Computed values

We ran r2SCAN on wurtzite ZnO with Cd on 33.3% of the cation sites (stress-free, one quasi-random Zn32Cd16O48 cell, single domain) (remark: not checked against measurements) and found that its piezoelectric tensor element e33 is 1.41 C/m2, its piezoelectric tensor element e31 is -0.64 C/m2, its piezoelectric tensor element e15 is -0.52 C/m2 and its e31,f piezoelectric coefficient of a substrate-clamped film is -1.50 C/m2.
When polar orthorhombic (Pca21) Hf0.5Zr0.5O2 with Sm on 6.25% of the cation sites and compensating vacancies on 1.56% of the O sites (fully relaxed, one Hf15Zr15Sm2O63 special quasirandom structure (SQS), single-domain, x_1 along the long axis and x_3 along P, with P referenced to fluorite) is calculated with r²SCAN+rVV10 (remark: not checked against measurements), the piezoelectric tensor element e33 is -1.57 C/m2, the piezoelectric tensor element e31 is -1.44 C/m2, the piezoelectric tensor element e32 is -1.70 C/m2, the piezoelectric tensor element e15 is -0.22 C/m2 and the piezoelectric tensor element e24 is 0.65 C/m2.
We ran PBEsol on w-Al0.75Sc0.25N with 2.08% As on the anion sublattice (fully relaxed, single Al36Sc12N47As SQS, single domain) (remark: not checked against measurements) and found that its piezoelectric tensor element e33 is 2.27 C/m2, its piezoelectric tensor element e31 is -0.70 C/m2, its piezoelectric tensor element e15 is -0.27 C/m2 and its e31,f piezoelectric coefficient of a substrate-clamped film is -1.92 C/m2.
When w-GaN:Y with Y at 41.7% of cation sites (fully relaxed, single Ga28Y20N48 SQS, single domain) is calculated with LDA (remark: not checked against measurements), the piezoelectric tensor element e33 is 2.14 C/m2, the piezoelectric tensor element e31 is -0.69 C/m2, the piezoelectric tensor element e15 is -0.38 C/m2 and the e31,f piezoelectric coefficient of a substrate-clamped film is -2.11 C/m2.
We ran LDA on w-AlN:In with In at 8.33% of cation sites ((0001) layer biaxially strained by -3%, one quasi-random Al44In4N48 structure, one polar domain) (remark: not checked against measurements) and found that its piezoelectric tensor element e33 is 1.06 C/m2, its piezoelectric tensor element e31 is -0.81 C/m2, its piezoelectric tensor element e15 is -0.59 C/m2 and its e31,f piezoelectric coefficient of a substrate-clamped film is -1.10 C/m2.
When polar orthorhombic (Pca21) ZrO2 with Sr on 9.38% of the cation sites and compensating vacancies on 4.69% of the O sites (stress-free, one quasi-random Zr29Sr3O61 cell, single domain, axis 1 the long one and 3 along the polarization as counted from fluorite) is calculated with PBEsol (remark: not checked against measurements), the piezoelectric tensor element e33 is -1.11 C/m2, the piezoelectric tensor element e31 is 0.21 C/m2, the piezoelectric tensor element e32 is -0.93 C/m2, the piezoelectric tensor element e15 is 0.27 C/m2 and the piezoelectric tensor element e24 is 0.77 C/m2.
When w-ZnO:Be with Be at 33.3% of cation sites (fully relaxed, single Zn32Be16O48 SQS, single domain) is calculated with LDA (remark: not checked against measurements), the piezoelectric tensor element e33 is 1.05 C/m2, the piezoelectric tensor element e31 is -0.60 C/m2, the piezoelectric tensor element e15 is -0.41 C/m2 and the e31,f piezoelectric coefficient of a substrate-clamped film is -1.05 C/m2.
We ran r2SCAN on polar orthorhombic (Pca21) HfO2 ((111) film at +3% biaxial strain, single domain, axis 1 the long one and 3 along the polarization as counted from fluorite) (remark: not checked against measurements) and found that its piezoelectric tensor element e33 is -2.23 C/m2, its piezoelectric tensor element e31 is -4.80 C/m2, its piezoelectric tensor element e32 is -2.51 C/m2, its piezoelectric tensor element e15 is -0.82 C/m2 and its piezoelectric tensor element e24 is 0.56 C/m2.
When w-Al0.75Sc0.25N:B with B at 8.33% of cation sites ((0001) layer biaxially strained by -2%, one quasi-random Al32Sc12B4N48 structure, one polar domain) is calculated with r²SCAN+rVV10 (remark: not checked against measurements), the piezoelectric tensor element e33 is 1.71 C/m2, the piezoelectric tensor element e31 is -0.65 C/m2, the piezoelectric tensor element e15 is -0.44 C/m2 and the e31,f piezoelectric coefficient of a substrate-clamped film is -1.39 C/m2.
When wurtzite AlN with Zn on 25% of the cation sites and Ge on 25% of the cation sites (stress-free, one quasi-random Al24Zn12Ge12N48 cell, single domain) is calculated with LDA (remark: not checked against measurements), the piezoelectric tensor element e33 is 1.04 C/m2, the piezoelectric tensor element e31 is -0.51 C/m2, the piezoelectric tensor element e15 is -0.36 C/m2 and the e31,f piezoelectric coefficient of a substrate-clamped film is -0.80 C/m2.
When w-GaN:Y with Y at 25% of cation sites (fully relaxed, single Ga36Y12N48 SQS, single domain) is calculated with PBEsol (remark: not checked against measurements), the piezoelectric tensor element e33 is 1.68 C/m2, the piezoelectric tensor element e31 is -0.64 C/m2, the piezoelectric tensor element e15 is -0.34 C/m2 and the e31,f piezoelectric coefficient of a substrate-clamped film is -1.44 C/m2.
When polar orthorhombic ZrO2 containing Si on 6.25% of cation sites and uncompensated V_O on 1.56% of O sites (fully relaxed, one Zr30Si2O63 special quasirandom structure (SQS), single-domain, x_1 along the long axis and x_3 along P, with P referenced to fluorite) is calculated with r2SCAN (remark: not checked against measurements), the piezoelectric tensor element e33 is -1.49 C/m2, the piezoelectric tensor element e31 is -1.59 C/m2, the piezoelectric tensor element e32 is -1.33 C/m2, the piezoelectric tensor element e15 is -0.24 C/m2 and the piezoelectric tensor element e24 is 0.75 C/m2.
We ran r²SCAN+rVV10 on wurtzite AlN with Mg on 25% of the cation sites and Ge on 25% of the cation sites (stress-free, one quasi-random Al24Mg12Ge12N48 cell, single domain) (remark: not checked against measurements) and found that its piezoelectric tensor element e33 is 1.28 C/m2, its piezoelectric tensor element e31 is -0.53 C/m2, its piezoelectric tensor element e15 is -0.32 C/m2 and its e31,f piezoelectric coefficient of a substrate-clamped film is -0.91 C/m2.
When polar orthorhombic (Pca21) ZrO2 with Y on 12.5% of the cation sites and compensating vacancies on 3.12% of the O sites ((111) layer strained biaxially by +2%, random alloy modelled by a single Zr28Y4O62 SQS, no domain walls, long axis as 1 and polarization direction as 3, fluorite taken as the nonpolar reference) is calculated with r²SCAN+rVV10 (remark: not checked against measurements; the polar phase is strongly distorted; a more distorted form of the stress-free polar phase is lower; functionals disagree widely), the piezoelectric tensor element e33 is -0.07 C/m2.
We ran r²SCAN+rVV10 on Zn/Ti co-substituted wurtzite AlN with cation-site fractions of 16.7% Zn and 16.7% Ti ((0001) layer biaxially strained by +2%, one quasi-random Al32Zn8Ti8N48 structure, one polar domain) (remark: not checked against measurements) and found that its piezoelectric tensor element e33 is 2.23 C/m2, its piezoelectric tensor element e31 is -0.41 C/m2, its piezoelectric tensor element e15 is -0.12 C/m2 and its e31,f piezoelectric coefficient of a substrate-clamped film is -1.50 C/m2.
When w-GaN:Lu with Lu at 16.7% of cation sites ((0001) layer biaxially strained by -1%, one quasi-random Ga40Lu8N48 structure, one polar domain) is calculated with r2SCAN (remark: not checked against measurements), the piezoelectric tensor element e33 is 0.96 C/m2, the piezoelectric tensor element e31 is -0.54 C/m2, the piezoelectric tensor element e15 is -0.34 C/m2 and the e31,f piezoelectric coefficient of a substrate-clamped film is -0.89 C/m2.